Calculated properties

WCl5 adsorbed on a full inhibitor layer of aniline (bound by aniline → C6H6N* + ½ H2; 2.0 per nm²), less one molecule per cell, on bare W(110) (1.48 nm² cell) was studied in r2SCAN+rVV10, where its d<sub>min</sub>(Cl_molecule–W_surface) equals 2.48 Å, its interatomic distance of the closest molecule–surface tungsten–tungsten pair equals 2.63 Å, its h(W) of the precursor above the uppermost heavy atom of the unperturbed layer equals -0.2 Å and its total Bader charge of the adsorbed molecule equals -1.84 e.